- Si$_{2}$N$_{2}$O with an amorphous structure, reaction Si-N + HBr → Si-Br + H-N of one molecule with one Si-N bond, at one 1.72 Å bond picked for a low transition state, with the attacked Si bonded to 1 O and 3 N, and the leaving N to 3 Si at angles of 87° and 122° to the bond, before the molecule comes: r2SCAN+rVV10 (remark: a learned potential made the glass) Bader charge of the attacked Si 3.13 e, Bader charge of the leaving N -2.29 e
- Co at the Σ11 (113)[1$\bar{1}$0] STGB in fcc Cu, substitutional (Cu replaced), solute loading 4.72 atoms per nm²: DFT (LDA) (remark: the solute's site lies off the boundary plane) magnetic moment of the Co solute 1.10 μB
- SiH$_{4}$ on a Si(100)-(2×1) slab whose dimer atoms each carry one Br, 0.85 intact molecules per nm²: ωB97M-V//r2SCAN+rVV10 (remark: not checked against measurements) adsorption energy (negative if bound) -0.18 eV
- zircon-type HfSiO$_{4}$, interstitial H atom complexed with an interstitial H atom ($\mathrm{H_{i}}$–$\mathrm{H_{i}}$), charge 0, C2 symmetry, local vibrational mode: the 2nd highest of 2, mainly a rattling of the whole H2 molecule: DFT (r2SCAN) harmonic wavenumber 1203 cm-1
- amorphous InGaZnO$_{4}$ cooled from the melt at 270 K/ps, O atom (bonded to 2 In, 1 Ga and 1 Zn; 2.63 Å from the defect) at an O vacancy holding two H (charge +2; as one H on metal and a hydroxyl; the missing O was bonded to 2 In, 1 Ga and 1 Zn; nearest metals Ga at 1.7 Å, Zn at 2.2 Å, In at 2.3 Å, In at 2.3 Å and In at 3.7 Å): DFT (r2SCAN) (remark: not checked against measurements; a learned potential made the glass; without the cell's charged background, about 0.2 eV higher per unit of positive charge; with the core hole its sign may differ) initial-state O 1s binding-energy shift (relative to its element's mean in the defect-free film) 0.07 eV, initial-state O 1s binding-energy shift (relative to the same atom without the defect) 0.15 eV
- previously bare (111) facet of bixbyite-phase In$_{2}$O$_{3}$ on which O atoms at an areal density of 3.4 nm⁻² have each been replaced with 2 Cl, reaction O(surface) + 2 HCl(g) → 2 Cl(surface) + H2O(g), surface area of 1.78 nm² per cell: r2SCAN+rVV10 (remark: not checked against measurements; a rebuilt layer, which a real surface needn't reach) mean reaction energy (from zero up to this coverage) -2.39 eV, mean reaction energy (from 1.7 per nm² up to this coverage) -1.68 eV
- Al(CH$_{3}$CH(CH$_{3}$)O)(C$_{2}$H$_{5}$)$_{2}$* on Al-terminated γ-TiAl(110): optB88-vdW//rev-vdW-DF2 (remark: the same calculation in rev-vdW-DF2 missed its lab check on binding energies; some starts fell apart, so it may be short-lived) harmonic free energy of adsorption at 10 Pa (200 °C) -0.53 eV, harmonic free energy of adsorption at 10 Pa (300 °C) -0.21 eV, harmonic free energy of adsorption at 10 Pa (400 °C) 0.11 eV
- gaseous Ru(CO)2(NH3), name: amminedicarbonylruthenium: ωB97M-V without VV10//ωB97X-D3(BJ) dipole moment 7.57 D
- amorphous In-Ga-O with In:Ga = 1:5, O atom (bonded to 1 In and 2 Ga; 1.58 Å from the defect) at interstitial H (charge -1; as a hydroxyl; nearest metals Ga at 2.3 Å, Ga at 2.4 Å, In at 2.6 Å, Ga at 2.8 Å and Ga at 3.0 Å): DFT (r2SCAN) (remark: not checked against measurements; a learned potential made the glass; metals trap two of the electrons, and in HSE06 such forms are almost never as stable as charge +1; without the cell's charged background, about 0.2 eV higher per unit of positive charge; with the core hole its sign may differ) initial-state O 1s binding-energy shift (relative to its element's mean in the defect-free film) -0.52 eV, initial-state O 1s binding-energy shift (relative to the same atom without the defect) -1.14 eV
- otherwise clean Ge(001)-(2×1) surface, reaction BH2* → BH* + H* (decomposition of an adsorbed fragment; the group's H moves to a surface Ge atom that is bonded to its site, and its B atom bonds to a surface Ge atom that is bonded to its site) at neighbouring atoms of two dimers in one row (Ge-BH2 and Ge-H), A = 2.56 nm² per surface cell: rev-vdW-DF2//r2SCAN+rVV10 (remark: r2SCAN+rVV10 missed its lab check on barriers; other bonds change too; the surface rearranged as it relaxed) activation barrier (from the start of the path) 1.38 eV, reverse barrier 0.52 eV
- adsorbate-free W(100), one impact of a neutral 15 eV He atom, incident along the normal, on a line that passes 1.46 Å from W at the top and 1.59 Å from W at the top, slab at 0 K: r2SCAN molecular dynamics (remark: not checked against measurements; one trajectory, not a mean) number of the slab's bonds left broken (between the atoms that remain, after relaxing) 0.00
- H/Si$_{0.5}$Ge$_{0.5}$(100)-(2×1) at a coverage of one H on each dimer atom, etch step (*Si)SiF3 + HF(g) → *SiH + SiF4(g) (HF breaking the last Si-Si back bond; once the site has reacted with 2 HF), site: Si, initial bonds (Å): F 1.58, F 1.59, F 1.59, Si 2.33, bond broken: 2.33 Å, cell area: 1.22 nm²: HSE06-D3(BJ)//r2SCAN+rVV10 with a CCSD(T) cluster correction (remark: r2SCAN+rVV10 missed its lab check on barriers; may include the relief of strain in an etched pit; one random arrangement of the alloy) reverse barrier (from the adsorbed products) 3.37 eV
- the first transition state in the aqueous cleavage of the Si-O bond of Si(OH)2-O in the ring Si(OH)2O(Si(OH)2O) (a cluster model of strained SiO2) by H3PO4, 3 further explicit waters, etchant at 1 mol/L, associative path; at this point: Si-O forms: ωB97M-V/SMD//B3LYP-D4 (remark: a structure keeps a stray imaginary mode) Si-O Wiberg bond order (bond to the leaving group) 0.62, intrinsic atomic orbital charge on the central Si 1.94 e, intrinsic atomic orbital charge on the leaving O -1.02 e, Si-O Wiberg bond order (forming bond) 0.05
- sp²-bonded amorphous phase of BN, reaction B-N + H2 → B-H + H-N of one molecule with one B-N bond, one representative bond, d(B–N) = 1.45 Å, forming ∠B–N–B = 116° and 130°, attacked B bound to 3 N, leaving N to 3 B: PBE0-D3(BJ) on r2SCAN+rVV10 geometries (remark: the glass is a bond-switching model) calculated gap of the cell at Γ (before the molecule comes) 4.03 eV, calculated gap of the cell at Γ (with the molecule beside it, before it reacts) 4.15 eV
- Zn in place of one Ru atom in the top plane of the stepped Ru(10-15) surface: rev-vdW-DF2 height of Zn above the clean surface's top atoms 0.15 Å, displacement of Zn from the lattice site 0.16 Å, distance from Zn to the nearest Ru 2.69 Å, Bader charge of Zn 0.17 e, largest displacement of a host atom 0.07 Å
- CaF$_{2}$ in Fm$\bar{3}$m, no. 225, fluorite structure, uniaxial tension along [100], all other stress components relaxed: DFT (r2SCAN) (remark: past the first instability in r2SCAN) lowest phonon frequency (over a small supercell's wavevectors without the translations, negative if imaginary, at 12.5% tensile strain) -2.24 THz, lowest phonon frequency (over a small supercell's wavevectors without the translations, negative if imaginary, at 15% tensile strain) -3.25 THz, lowest phonon frequency (over a small supercell's wavevectors without the translations, negative if imaginary, at 17.5% tensile strain) -4.09 THz, lowest phonon frequency (over a small supercell's wavevectors without the translations, negative if imaginary, at 27.5% tensile strain) -6.41 THz, lowest phonon frequency (over a small supercell's wavevectors without the translations, negative if imaginary, at 42.5% tensile strain) -8.31 THz
- amorphous phase of In-Ga-Zn-O with 2:1:2 cation stoichiometry, O atom (bonded to 1 In, 1 Ga and 1 Zn; 2.72 Å from the defect) at an O vacancy holding two H (charge +2; as one H on metal and a hydroxyl; the missing O was bonded to 2 In, 1 Ga and 1 Zn; nearest metals Zn at 1.9 Å, In at 2.2 Å, Ga at 2.4 Å, In at 2.6 Å and Zn at 3.2 Å): LAK on r2SCAN geometries (remark: such values missed their lab check; a learned potential made the glass) quadrupole coupling C_Q of ¹⁷O 4.13 MHz
- amorphous SiO2 with 4.1 OH per nm², band of the torsion of OH bonded to Si (one mode per cell) at the reacting site before the step O-SiHCl2* + H2O → O-SiHCl(OH)* + HCl (earlier: SiHCl3 binds at O-H and loses Cl as HCl), 1.5 nm² cell: r2SCAN+rVV10 (remark: not checked against measurements; one small patch, and a learned potential made the glass; less sure, as it couples to atoms that were held) infrared intensity (per cell, field normal to the surface) 8.8 km/mol
- gas-phase reaction SiF3(OiPr) → SiHF3 + Me2CO: ωB97M-V//PBE0-D3(BJ) (remark: not checked against measurements) reaction enthalpy at 298 K 164.4 kJ/mol, Gibbs energy of reaction at 298 K and 1 bar 115 kJ/mol, Gibbs energy of reaction at 500 K and 1 bar 80 kJ/mol, Gibbs energy of reaction at 700 K and 1 bar 46 kJ/mol
- bare C54-TiSi2(001), O atom (bonded to Ru, and to Si and Ti of the surface; one of 2 alike) of intact adsorbed RuO4, coverage 0.64 per nm²: r2SCAN ΔSCF on r2SCAN+rVV10 geometries (remark: its lab check passed, but had no case like this; the thin slab distorts; the surface is metastable, as it has a lower form; partly dissociated, with a bond stretched by over 18%; at best metastable, as a reacted form is lower; a bond of the surface opens) core-level O 1s binding energy (from the Fermi level, calibrated to one measured line) 530.28 eV
- stack of α-In2Se3 (fourfold side up), α-In2Se3 (fourfold side down) and α-In2Se3 (fourfold side down) (bottom to top) in AcBbA BcCaB CaAbC stacking, stacking listed bottom to top, anions in uppercase: r2SCAN+rVV10 (remark: not checked against measurements; rough, as the gap is nearly or fully closed) calculated band gap 0.01 eV
- gas-phase dissociative electron attachment e⁻ + Ge(vinyl) → Ge + C2H3⁻: PBE0-D3(BJ)//ωB97X-D3(BJ) (remark: not checked against measurements; an atom's spin-orbit lowering may be too small) thermochemical threshold energy at 0 K 2.49 eV
- Ru(acac)3/hydroxylated α-Al$_{2}$O$_{3}$(0001), bridging OH density 15.3 nm⁻², 0.73 intact molecules per nm²: RPBE-D3//r2SCAN+rVV10 (remark: not checked against measurements) adsorption energy (negative if bound) -1.04 eV
- splitting of surface-bound Si$_{2}$H$_{6}$ into 2 surface-bound SiH$_{3}$ fragments on molybdenum(110) with a pre-existing oxygen coverage of 10.7 atoms per nm², in-plane cell area 1.12 nm²: harmonic transition-state theory on r2SCAN+rVV10//rev-vdW-DF2 (remark: the same calculation in rev-vdW-DF2 missed its lab check on clean surfaces' barriers; the layer has a lower arrangement that the search missed; the layer rearranges into a higher form than its reference, and a lower one may exist) log10 of the reaction probability per collision from the gas (300 °C, if the layer doesn't block it) -0.1
- monoclinic HfO$_{2}$, S incorporated on the O sublattice (SO), charge +1, spin 1/2, on the O site with 3 Hf at a mean 2.08 Å, about C1 symmetry, nucleus: O with 4 Hf at 2.13 to 2.29 Å, 2.92 Å from the atom with the most spin: hybrid DFT (HSE06) (remark: this charge is never the stable one) principal ¹⁷O hyperfine value (smallest in size) -3.93 MHz, principal ¹⁷O hyperfine value (middle in size) -4.08 MHz, principal ¹⁷O hyperfine value (largest in size) -11.2 MHz, core-polarization part of the isotropic ¹⁷O hyperfine coupling 1.76 MHz
- gas-phase reaction BMe3 + H2S → BMe2(SH) + CH4: PBE0-D3(BJ) (remark: not checked against measurements) reaction enthalpy at 298 K -85.4 kJ/mol, reaction entropy at 298 K and 1 bar -16 J/(mol K)
- CH$_{3}$CH$_{2}$CH$_{2}$CH$_{3}$ adsorbed on the Si-terminated NbSi$_{2}$(10$\bar{1}$2) surface: detailed balance with unit sticking on optB88-vdW//rev-vdW-DF2 (remark: the same calculation in rev-vdW-DF2 missed its lab check on binding energies) log10 of the desorption rate constant in s⁻¹ (200 °C) 10.6, log10 of the desorption rate constant in s⁻¹ (300 °C) 11.3, log10 of the desorption rate constant in s⁻¹ (400 °C) 11.8
- CeO$_{2}$ in Fm$\bar{3}$m, no. 225, fluorite structure, uniaxial tension along [111], all other stress components relaxed: DFT (r2SCAN) transverse strain (along [1-10], at 1% tensile strain) -0.4 %, transverse strain (along [1-10], at 2.5% tensile strain) -0.9 %, transverse strain (along [1-10], at 5% tensile strain) -1.6 %, transverse strain (along [1-10], at 7.5% tensile strain) -2.3 %, transverse strain (along [1-10], at 10% tensile strain) -2.8 %, transverse strain (along [1-10], at 12.5% tensile strain) -3.3 %
- bare AlN(10-10), surface N atom (bonded to H and 3 Al; level with the adsorbate-free surface's top heavy atom) beside reacted MeOH (split into CH3O (on Al) and H (on N)), coverage 1.08 per nm²: r2SCAN ΔSCF on r2SCAN+rVV10 geometries (remark: its lab check passed, but had no case like this; other products may be lower) core-level N 1s binding energy (from the vacuum level of the adsorbate-free surface, calibrated to one measured line) 402.16 eV, core-level N 1s binding-energy shift (relative to the substrate's own line) 1.05 eV, initial-state part of the N 1s shift (relative to the substrate's own line) 0.27 eV, final-state (screening) part of the N 1s shift (relative to the substrate's own line) 0.78 eV
- the gas-phase dissociative ionization e⁻ + PdCl → Pd + Cl⁺ + 2 e⁻: r2SCAN-D4//ωB97X-D3(BJ) (remark: not checked against measurements) thermochemical threshold energy at 0 K 16.26 eV
- gas-phase silylation TS for Ta(CH$_{3}$)$_{3}$Cl$_{2}$ + SiH$_{4}$ → Ta(SiH$_{3}$)(CH$_{3}$)$_{3}$Cl + HCl, S = 0 pathway: ωB97X-D3(BJ) magnitude of the imaginary frequency 58 cm-1, total Hirshfeld charge on the first reactant's atoms 0.03 e
- Sc–Hg pair (neutral atoms, isolated), lowest-lying state found, measured from the free-atom dissociation limit: scalar-relativistic ωB97M-V (remark: not checked against measurements) interaction energy (0.3 Å apart) 9496.9 eV, interaction energy (0.35 Å apart) 6374.6 eV, interaction energy (0.4 Å apart) 4384.7 eV, interaction energy (0.45 Å apart) 3096.4 eV, interaction energy (0.5 Å apart) 2251.0 eV, interaction energy (0.6 Å apart) 1265.9 eV